## monoclinic Al2ScB3N6 [Cm, no. 8], Al-site Ge (site 2 of 2), 1 in every 6 substituted
GAM results
remark: doubtful: it includes the strain energy of another functional's geometry
energy of substitution: 3.04 eV

## rhombohedral Al2B2P3Sb (11-20) [R3m, no. 160], 9.1 Å thick film
PBEsol results
EA: 4.72 eV